First-principles data

- monoclinic hafnium oxide, (F_O–F_O) defect complex, charge 0, on the O site with 3 Hf at 2.04 to 2.14 Å: r²SCAN (remark: such values missed their lab check, which had only other elements; the frozen core may make Hf's shifts 10 to 20% too large) Hf 4f binding energy shift relative to defect-free bulk in the initial-state approximation (single atom 1.7 Å from the defect centre) 0.24 eV, Hf 4f binding energy shift relative to defect-free bulk in the initial-state approximation (single atom 2.4 Å from the defect centre) 0.39 eV, Hf 4f binding energy shift relative to defect-free bulk in the initial-state approximation (single atom 2.6 Å from the defect centre) 0.01 eV, Hf 4f binding energy shift relative to defect-free bulk in the initial-state approximation (single atom 2.7 Å from the defect centre) 0.35 eV, Hf 4f binding energy shift relative to defect-free bulk in the initial-state approximation (single atom 3.7 Å from the defect centre) -0.55 eV, Hf 4f binding energy shift relative to defect-free bulk in the initial-state approximation (single atom 4.5 Å from the defect centre) 0.18 eV